Simulation summary

Q: What does PBE give for LiLa2RuO6 [P21/c] (remark: not the ground state)?
A: The shortest interatomic distance is 1.968 Å.

Task: estimate the PBE result for β-Ga2O3 [C2/m].
Answer: shortest interatomic distance 1.859 Å

Task: estimate the PBEsol result for Sc2Sb2SeTe5 [Cm].
Answer: shortest interatomic distance 2.653 Å

Task: estimate the PBE result for HfTa2Mo2C5 [C2/m].
Answer: shortest interatomic distance 2.151 Å

Q: What does PBE give for Ca6AuMg [C2/m]?
A: The shortest interatomic distance is 2.978 Å.

Task: estimate the LDA result for ordered PbS0.5Se0.5 [C2/m].
Answer: shortest interatomic distance 2.931 Å

Task: estimate the LDA result for ordered Hf0.5Ti0.5Si [P21/m].
Answer: shortest interatomic distance 2.393 Å

Q: What does PBEsol give for FeCoSi4 [C2/m]?
A: The shortest interatomic distance is 2.297 Å.

Task: estimate the PBEsol result for ferroelectric LiTaO3(11-20) (5.1 Å film) (remark: doubtful).
Answer: shortest interatomic distance 1.797 Å

Q: What does PBE give for Co2Cu [P2/m]?
A: The shortest interatomic distance is 2.469 Å.

Q: What does PBE give for ordered Hf0.5Ti0.5O2 [C2/m]?
A: The shortest interatomic distance is 1.886 Å.

Task: estimate the PBEsol result for Cu3In2AlO6 [C2/m].
Answer: shortest interatomic distance 1.805 Å